r²SCAN on HSE06 geometries run on diamond cubic Si in Fd-3m, C on Si's site next to a vacancy of Si, charge +1, spin 1/2, about C3v symmetry, nucleus: Si with 4 Si at 2.35 to 2.36 Å, 5.55 Å from the atom with the most spin, mean of 3 alike (remark: sensitive to the k-mesh) finished: Voronoi atomic spin population ρ = 0.013 electrons
PBEsol on HSE06 geometries run on 3C-SiC in F-43m, B on Si's site, 3C polytype, charge 0, spin 1/2, about C3v symmetry, nucleus: Si with 4 C at 1.89 Å, 4.65 Å from the atom with the most spin, mean of 3 alike finished: Voronoi atomic spin population ρ = 0.005 electrons